DFT results

compound & space group & system & theory & remark & result \\
\hline
AlIn$_3$NSb$_3$ & R3m & Si$_\text{N}$ center, (0001) biaxial strain ε$_∥$ = +1.2% (ordered-cell indexing), 1 of 4 sublattice sites & PBEsol & - & lattice constant a 8.587 Å; c 10.50 Å; average distance from the dopant atom to the nearest neighboring atom 2.505 Å; volume change per atom 1.816 % \\
Pb8SeS7 & - & sheet & HSE06@PBE & - & computed energy gap 2.21 eV \\
CuPt-ordered InP$_{0.5}$As$_{0.5}$ & - & P$_\text{i}$ (q = 0) center, vs. pure elements, 28 atoms/cell & PBE+D4 & doubtful: it includes the strain energy of another functional's geometry & defect formation energy 2.66 eV \\
ordered In$_{0.5}$Ga$_{0.5}$S & P$\bar{6}$m2 & Mg$_\text{In}$ center, on 1 of 8 sublattice sites & PBE+D3(BJ) & - & lattice constant a 3.746 Å; c 15.46 Å; doped-site bond distance d$_{avg}$, averaged over the 4 nearest neighbours 2.520 Å; volume change per atom -1.185 % \\
ZnGeN2 & P3m1 & C substituting for N (next to 1 Ge and 3 Zn), 1 in 18 & r2SCAN+rVV10 & - & computed HOMO-LUMO gap 0.000 eV \\
ZrTaC$_2$ & P4/mmm & - & PET-MAD-S 1.6 (machine-learned potential) & - & heat of formation -0.88 eV atom⁻¹ \\
AgSnSe$_2$ & R$\bar{3}$m & Ag$_\text{Sn}$ (q = 0) center, supercell of 28 atoms & WC & - & density of states within about 0.4 eV of the Fermi energy 0.381 states/eV per atom \\
silver subfluoride (Ag$_2$F) & P$\bar{3}$m1 & (11$\bar{2}$0) surface, film 7.6 angstroms in thickness & r2SCAN+SOC & doubtful: it includes the strain energy of another functional's geometry & surface energy 0.78 J/m2 \\